Calculated properties

HSE06+D3 gives a sheet of HfSnS4 in C2/c (1 layer) an energy of cleavage of 0.22 J/m².